CoAg (space group R-3m) was studied in BLYP, where its magnetic moment equals 0.83 μ_B/atom.